| crystal | system | theory | remark | result |
|---|---|---|---|---|
| non-crystalline In–Ga–Zn oxide with [In]:[Ga]:[Zn] = 5:1:6 | O atom (bonded to 4 Zn; 3.90 Å from the defect) at an O vacancy (charge 0; the missing O was bonded to 1 In, 1 Ga and 2 Zn; nearest metals Ga at 1.5 Å, In at 2.0 Å, Zn at 2.1 Å, Zn at 2.8 Å and Zn at 2.9 Å) | HSE06 on r2SCAN geometries | such values missed their lab check; a learned potential made the glass | electric quadrupole coupling constant C_Q of the O-17 nucleus 2.14 MHz |
| InGaZnO4 quenched into the amorphous state at 3 K ps⁻¹ | O atom (bonded to 2 In, 1 Ga and 1 Zn at 1.88 to 2.21 Å), quenched, defect-free, sample ID 8 | HSE06 on r2SCAN geometries | such values missed their lab check; a learned potential made the glass; the sign means little, as η is near 1 | electric quadrupole coupling constant C_Q of the O-17 nucleus -1.85 MHz |
| non-crystalline In–Ga–Zn oxide with [In]:[Ga]:[Zn] = 1:3:6 | O atom (bonded to 2 Ga and 1 Zn; 2.97 Å from the defect) at interstitial H (charge -1; as H on metal; nearest metals Ga at 1.6 Å, Ga at 2.3 Å, Zn at 2.6 Å, Zn at 3.1 Å and Zn at 3.3 Å) | r2SCAN meta-GGA | such values missed their lab check; a learned potential made the glass; usually not the lowest form at this charge | electric quadrupole coupling constant C_Q of the O-17 nucleus 4.83 MHz; asymmetry ηQ of the quadrupole coupling tensor 0.35 |
| a-In-Zn-O (cation ratio In:Zn = 1:1) | O atom (bonded to 3 In and 1 Zn; 3.68 Å from the defect) at interstitial H (charge -1; as a hydroxyl; nearest metals In at 2.6 Å, In at 2.6 Å, Zn at 2.7 Å, In at 2.7 Å and Zn at 2.7 Å) | LAK on r2SCAN geometries | such values missed their lab check; a learned potential made the glass; the structure isn't a minimum in HSE06; it may ionize in a larger cell; metals trap two of the electrons, and in HSE06 such forms are almost never as stable as charge +1; includes a lasting rearrangement of the glass | electric quadrupole coupling constant C_Q of the O-17 nucleus 2.31 MHz |
| non-crystalline In–Ga–Zn oxide with [In]:[Ga]:[Zn] = 2:1:1 | O atom (bonded to 1 In and 2 Ga; 4.00 Å from the defect) at an O vacancy holding two H (charge 0; as two H on metals; the missing O was bonded to 3 In and 1 Zn; nearest metals In at 2.0 Å, In at 2.2 Å, In at 2.3 Å, Zn at 3.1 Å and Ga at 3.6 Å) | LAK on r2SCAN geometries | such values missed their lab check; a learned potential made the glass | electric quadrupole coupling constant C_Q of the O-17 nucleus 5.34 MHz |
| non-crystalline In–Ga–Zn oxide with [In]:[Ga]:[Zn] = 4:1:1 | O atom (bonded to 2 In and 2 Zn at 2.04 to 2.26 Å), quenched, defect-free, sample ID 3 | LAK on r2SCAN geometries | such values missed their lab check; a learned potential made the glass | electric quadrupole coupling constant C_Q of the O-17 nucleus -2.15 MHz |
| a-In-Ga-O (cation ratio In:Ga = 1:1) | O atom (bonded to 2 In and 2 Ga; 3.17 Å from the defect) at an O vacancy (charge 0; the missing O was bonded to 3 In and 1 Ga; nearest metals Ga at 1.8 Å, In at 1.8 Å, In at 2.2 Å, In at 2.5 Å and Ga at 3.3 Å) | LAK on r2SCAN geometries | such values missed their lab check; a learned potential made the glass | electric quadrupole coupling constant C_Q of the O-17 nucleus -1.91 MHz |
| non-crystalline In–Ga–Zn oxide with [In]:[Ga]:[Zn] = 1:3:2 | O atom (bonded to 2 Ga and 1 Zn at 1.88 to 2.04 Å), quenched, defect-free, sample ID 5 | LAK on r2SCAN geometries | such values missed their lab check; a learned potential made the glass | electric quadrupole coupling constant C_Q of the O-17 nucleus 3.01 MHz |
| non-crystalline In–Ga–Zn oxide with [In]:[Ga]:[Zn] = 2:2:1 | O atom (bonded to 2 In, 1 Ga and 1 Zn at 1.98 to 2.22 Å), quenched, defect-free, sample ID 6 | HSE06 on r2SCAN geometries | such values missed their lab check; a learned potential made the glass | electric quadrupole coupling constant C_Q of the O-17 nucleus -2.51 MHz |
| amorphous Ga-Zn oxide (Ga:Zn = 5:1) | O atom (bonded to 2 Ga; 3.14 Å from the defect) at an O vacancy (charge 0; the missing O was bonded to 3 Ga; nearest metals Ga at 1.5 Å, Ga at 1.6 Å, Ga at 2.2 Å, Ga at 3.4 Å and Ga at 3.7 Å) | r2SCAN meta-GGA | such values missed their lab check; a learned potential made the glass; the sign means little, as η is near 1 | electric quadrupole coupling constant C_Q of the O-17 nucleus -5.19 MHz; asymmetry ηQ of the quadrupole coupling tensor 0.90 |
| non-crystalline In–Ga–Zn oxide with [In]:[Ga]:[Zn] = 1:2:1 | O atom (of a hydroxyl; neighbours Zn at 1.94 Å (which has 4 O), Ga at 1.96 Å (5 O), Zn at 2.23 Å (5 O); H at 0.978 Å; 0.98 Å from the defect) at interstitial H (charge +1; as a hydroxyl; nearest metals Ga at 2.3 Å, Zn at 2.4 Å, Ga at 2.5 Å, Zn at 2.7 Å and Ga at 2.9 Å) | HSE06 on r2SCAN geometries | such values missed their lab check; a learned potential made the glass; the sign means little, as η is near 1 | electric quadrupole coupling constant C_Q of the O-17 nucleus 5.24 MHz; asymmetry ηQ of the quadrupole coupling tensor 0.99 |
| non-crystalline In–Ga–Zn oxide with [In]:[Ga]:[Zn] = 1:1:2 | O atom (bonded to 1 In, 2 Ga and 1 Zn at 1.89 to 2.29 Å), quenched, defect-free, sample ID 1 | HSE06 on r2SCAN geometries | such values missed their lab check; a learned potential made the glass | electric quadrupole coupling constant C_Q of the O-17 nucleus -4.50 MHz |
| non-crystalline In–Ga–Zn oxide with [In]:[Ga]:[Zn] = 2:3:1 | O atom (bonded to 1 In and 2 Ga; 3.19 Å from the defect) at an O vacancy (charge 0; the missing O was bonded to 1 In and 2 Ga; nearest metals Ga at 1.4 Å, Ga at 1.7 Å, In at 2.3 Å, Ga at 3.5 Å and Zn at 3.6 Å) | r2SCAN meta-GGA | such values missed their lab check; a learned potential made the glass | electric quadrupole coupling constant C_Q of the O-17 nucleus 6.06 MHz; asymmetry ηQ of the quadrupole coupling tensor 0.21 |
| a-In-Ga-O (cation ratio In:Ga = 3:1) | O atom (bonded to 3 In and 1 Ga at 1.90 to 2.35 Å), quenched, defect-free, sample ID 3 | HSE06 on r2SCAN geometries | such values missed their lab check; a learned potential made the glass | electric quadrupole coupling constant C_Q of the O-17 nucleus -3.18 MHz |
| a-In-Zn-O (cation ratio In:Zn = 5:1) | O atom (bonded to 4 In at 2.13 to 2.25 Å), quenched, defect-free, sample ID 1 | r2SCAN meta-GGA | such values missed their lab check; a learned potential made the glass | electric quadrupole coupling constant C_Q of the O-17 nucleus -1.36 MHz; asymmetry ηQ of the quadrupole coupling tensor 0.56 |
| non-crystalline In–Ga–Zn oxide with [In]:[Ga]:[Zn] = 2:1:2 | O atom (bonded to 1 In and 3 Zn; 3.27 Å from the defect) at an O vacancy (charge 0; the missing O was bonded to 1 In, 1 Ga and 2 Zn; nearest metals Zn at 1.6 Å, Ga at 1.8 Å, Zn at 1.8 Å, In at 2.9 Å and Zn at 3.4 Å) | r2SCAN meta-GGA | such values missed their lab check; a learned potential made the glass | electric quadrupole coupling constant C_Q of the O-17 nucleus -1.84 MHz; asymmetry ηQ of the quadrupole coupling tensor 0.80 |
| a-In-Zn-O (cation ratio In:Zn = 2:1) | O atom (bonded to 4 In; 2.82 Å from the defect) at interstitial H (charge -1; as a hydroxyl; nearest metals Zn at 2.5 Å, Zn at 2.6 Å, In at 2.6 Å, In at 2.6 Å and In at 2.8 Å) | LAK on r2SCAN geometries | such values missed their lab check; a learned potential made the glass; it may ionize in a larger cell; metals trap two of the electrons, and in HSE06 such forms are almost never as stable as charge +1; includes a lasting rearrangement of the glass | electric quadrupole coupling constant C_Q of the O-17 nucleus 1.72 MHz |
| a-In-Zn-O (cation ratio In:Zn = 1:3) | O atom (bonded to 2 In and 1 Zn; 3.10 Å from the defect) at an O vacancy (charge +2; the missing O was bonded to 4 Zn; nearest metals Zn at 2.4 Å, Zn at 2.5 Å, Zn at 2.6 Å, Zn at 2.6 Å and Zn at 3.3 Å) | r2SCAN meta-GGA | such values missed their lab check; a learned potential made the glass; includes a lasting rearrangement of the glass | electric quadrupole coupling constant C_Q of the O-17 nucleus 3.83 MHz; asymmetry ηQ of the quadrupole coupling tensor 0.29 |
| non-crystalline In–Ga–Zn oxide with [In]:[Ga]:[Zn] = 3:1:2 | O atom (bonded to 2 In and 2 Zn; 3.76 Å from the defect) at an O vacancy holding one H (charge -1; as H on metal; the missing O was bonded to 3 In; nearest metals In at 1.5 Å, In at 2.2 Å, Ga at 2.5 Å, In at 2.7 Å and In at 3.5 Å) | LAK on r2SCAN geometries | such values missed their lab check; a learned potential made the glass; it may ionize in a larger cell; metals trap two of the electrons, and in HSE06 such forms are almost never as stable as charge +1; includes a lasting rearrangement of the glass | electric quadrupole coupling constant C_Q of the O-17 nucleus -2.28 MHz |
| non-crystalline In–Ga–Zn oxide with [In]:[Ga]:[Zn] = 5:1:3 | O atom (bonded to 1 In and 2 Ga; to 1 In, 2 Ga and 1 Zn without the defect; 2.27 Å from the defect) at interstitial H (charge +1; as a hydroxyl; nearest metals Zn at 2.4 Å, In at 2.7 Å, Ga at 2.8 Å, In at 2.8 Å and Zn at 3.0 Å) | HSE06 on r2SCAN geometries | such values missed their lab check; a learned potential made the glass | electric quadrupole coupling constant C_Q of the O-17 nucleus 5.08 MHz |
| Ga2O3 in the amorphous phase | O atom (of a hydroxyl; neighbours Ga at 1.88 Å (which has 5 O), Ga at 2.08 Å (6 O); H at 0.968 Å; 0.97 Å from the defect) at interstitial H (charge -1; as a hydroxyl; nearest metals Ga at 2.4 Å, Ga at 2.4 Å, Ga at 2.8 Å, Ga at 3.2 Å and Ga at 3.4 Å) | LAK on r2SCAN geometries | such values missed their lab check; a learned potential made the glass; metals trap two of the electrons, and in HSE06 such forms are almost never as stable as charge +1; includes a lasting rearrangement of the glass; the sign means little, as η is near 1 | electric quadrupole coupling constant C_Q of the O-17 nucleus -6.75 MHz; asymmetry ηQ of the quadrupole coupling tensor 0.94 |
| amorphous In-Ga-Zn oxide (In:Ga:Zn = 1:1:4) | O atom (bonded to 1 In and 2 Zn at 1.84 to 2.05 Å), defect-free, quenched sample 3 | r2SCAN meta-GGA | such values missed their lab check; a learned potential made the glass; the sign means little, as η is near 1 | electric quadrupole coupling constant C_Q of the O-17 nucleus 3.56 MHz; asymmetry ηQ of the quadrupole coupling tensor 0.97 |
| non-crystalline In–Ga–Zn oxide with [In]:[Ga]:[Zn] = 3:1:1 | O atom (bonded to 2 In, 1 Ga and 1 Zn at 1.91 to 2.51 Å), quenched, defect-free, sample ID 3 | r2SCAN with semicore states | such values missed their lab check; a learned potential made the glass | electric quadrupole coupling constant C_Q of the O-17 nucleus 1.94 MHz |